DFT results

| compound | system | method | remark | interaction energy (0.125 Å apart) [eV] | interaction energy (0.15 Å apart) [eV] | interaction energy (0.2 Å apart) [eV] | interaction energy (0.25 Å apart) [eV] | interaction energy (0.3 Å apart) [eV] | interaction energy (0.35 Å apart) [eV] |
|---|---|---|---|---|---|---|---|---|---|
| Na–Ar pair (neutral atoms, isolated) | lowest electronic state found, relative to the separate atoms | scalar-relativistic MP2 | not checked against measurements | 10074.0 | 7401.2 | 4320.8 | 2714.8 | 1820.5 | 1293.2 |